{"formula": "amorphous In-Ga-Zn oxide (In:Ga:Zn = 1:4:1)", "case": "Ga atom (neighbours O at 1.83, 1.88 and 1.96 Å; H at 1.54 Å; nearest metal Ga at 2.81 Å; 1.54 Å from the defect) at interstitial H (charge -1; as H on metal; nearest metals Ga at 1.5 Å, Ga at 2.6 Å, Ga at 2.6 Å, In at 2.9 Å and Zn at 3.2 Å)", "xc": "LAK on r2SCAN geometries", "remark": "such values missed their lab check; a learned potential made the glass; usually not the lowest form at this charge; includes a lasting rearrangement of the glass; the sign means little, as η is near 1", "C_Q(⁷¹Ga) [MHz]": 31.3, "EFG asymmetry parameter η": 0.93}
{"formula": "amorphous Ga-Zn-O with Ga:Zn = 1:1", "case": "Ga atom (bonded to 4 O at 1.81 to 1.90 Å) (the 2nd highest in coupling of 3 such), quenched structure 3, no defects", "xc": "r2SCAN with semicore states", "remark": "such values missed their lab check; a learned potential made the glass; the sign means little, as η is near 1", "C_Q(⁷¹Ga) [MHz]": 16.8}
{"formula": "amorphous In-Ga-O with In:Ga = 1:2", "case": "Ga atom (bonded to 4 O; to 5 O without the defect; 2.52 Å from the defect) at an O vacancy (charge +2; the missing O was bonded to 1 In and 2 Ga; nearest metals In at 2.4 Å, Ga at 2.5 Å, Ga at 2.6 Å, Ga at 2.8 Å and Ga at 3.2 Å)", "xc": "HSE06 on r2SCAN geometries", "remark": "such values missed their lab check; a learned potential made the glass; includes a lasting rearrangement of the glass", "C_Q(⁷¹Ga) [MHz]": 24.6}
{"formula": "amorphous Ga-Zn-O with Ga:Zn = 5:1", "case": "Ga atom (bonded to 4 O; 2.73 Å from the defect) at an O vacancy with one H 3.9 Å away (charge +1; as H on metal; the missing O was bonded to 3 Ga; the metals nearest to the vacant site are Ga at 1.8 Å, Ga at 2.1 Å, Ga at 2.4 Å, Ga at 2.9 Å and Ga at 3.2 Å)", "xc": "LAK on r2SCAN geometries", "remark": "such values missed their lab check; a learned potential made the glass; the sign means little, as η is near 1", "C_Q(⁷¹Ga) [MHz]": 13.3}
{"formula": "Ga₂O₃ (amorphous)", "case": "Ga atom (bonded to 5 O; to 4 O without the defect; 3.93 Å from the defect) at an O vacancy (charge +2; the missing O was bonded to 3 Ga; nearest metals Ga at 1.9 Å, Ga at 2.1 Å, Ga at 2.4 Å, Ga at 3.5 Å and Ga at 3.5 Å)", "xc": "HSE06 on r2SCAN geometries", "remark": "such values missed their lab check; a learned potential made the glass", "C_Q(⁷¹Ga) [MHz]": 8.4}
{"formula": "amorphous 1:2:1 indium-gallium-zinc oxide", "case": "Ga atom (with a share of the trapped electrons; neighbours O at 1.86, 1.87 and 1.92 Å; nearest metal In at 2.64 Å; 1.7 Å from the defect) at an O vacancy (charge 0; the missing O was bonded to 1 In, 1 Ga and 1 Zn; nearest metals In at 1.3 Å, Ga at 1.7 Å, Zn at 3.2 Å, In at 3.4 Å and Zn at 3.5 Å)", "xc": "LAK on r2SCAN geometries", "remark": "such values missed their lab check; a learned potential made the glass; includes a lasting rearrangement of the glass", "C_Q(⁷¹Ga) [MHz]": -14.5, "EFG asymmetry parameter η": 0.69}
{"formula": "amorphous In-Ga-O with In:Ga = 1:5", "case": "Ga atom (bonded to 4 O at 1.82 to 1.93 Å), quenched structure 8, no defects", "xc": "LAK on r2SCAN geometries", "remark": "such values missed their lab check; a learned potential made the glass", "C_Q(⁷¹Ga) [MHz]": 33.8}
{"formula": "amorphous Ga-Zn-O with Ga:Zn = 2:1", "case": "Ga atom (bonded to 4 O; 3.10 Å from the defect) at interstitial H (charge -1; as H on metal; nearest metals Ga at 1.6 Å, Zn at 1.8 Å, Ga at 3.0 Å, Ga at 3.1 Å and Ga at 3.2 Å)", "xc": "r2SCAN", "remark": "such values missed their lab check; a learned potential made the glass; usually not the lowest form at this charge; includes a lasting rearrangement of the glass", "C_Q(⁷¹Ga) [MHz]": -22.7, "EFG asymmetry parameter η": 0.36}
{"formula": "amorphous 3:1:2 indium-gallium-zinc oxide", "case": "Ga atom (bonded to 5 O; 2.49 Å from the defect) at an O vacancy with one H 2.8 Å away (charge -1; as H on metal; the missing O was bonded to 2 In, 1 Ga and 1 Zn; the metals nearest to the vacant site are In at 1.5 Å, In at 2.1 Å, Zn at 2.2 Å, Ga at 2.2 Å and Ga at 3.4 Å)", "xc": "HSE06 on r2SCAN geometries", "remark": "such values missed their lab check; a learned potential made the glass; metals trap two of the electrons, and in HSE06 such forms are almost never as stable as charge +1", "C_Q(⁷¹Ga) [MHz]": -24.4}
{"formula": "amorphous In-Ga-O with In:Ga = 2:1", "case": "Ga atom (bonded to 4 O; 2.60 Å from the defect) at interstitial H (charge -1; as a hydroxyl; nearest metals In at 2.5 Å, Ga at 2.6 Å, In at 2.6 Å, In at 2.7 Å and In at 3.3 Å)", "xc": "LAK on r2SCAN geometries", "remark": "such values missed their lab check; a learned potential made the glass; metals trap two of the electrons, and in HSE06 such forms are almost never as stable as charge +1", "C_Q(⁷¹Ga) [MHz]": 15.4}
{"formula": "amorphous 2:3:1 indium-gallium-zinc oxide", "case": "Ga atom (bonded to 5 O; 3.60 Å from the defect) at an O vacancy (charge +2; the missing O was bonded to 2 In and 2 Ga; nearest metals Ga at 2.2 Å, In at 2.4 Å, In at 2.5 Å, Ga at 3.0 Å and Ga at 3.3 Å)", "xc": "HSE06 on r2SCAN geometries", "remark": "such values missed their lab check; a learned potential made the glass", "C_Q(⁷¹Ga) [MHz]": 29.5}
{"formula": "amorphous In-Ga-Zn oxide (In:Ga:Zn = 1:3:2)", "case": "Ga atom (bonded to 5 O; 3.35 Å from the defect) at an O vacancy holding two H (charge +2; as one H on metal and a hydroxyl; the missing O was bonded to 1 Ga and 3 Zn; nearest metals Zn at 1.8 Å, Zn at 1.9 Å, Ga at 2.2 Å, Zn at 2.9 Å and Ga at 3.3 Å)", "xc": "r2SCAN", "remark": "such values missed their lab check; a learned potential made the glass; the sign means little, as η is near 1", "C_Q(⁷¹Ga) [MHz]": 7.7, "EFG asymmetry parameter η": 0.94}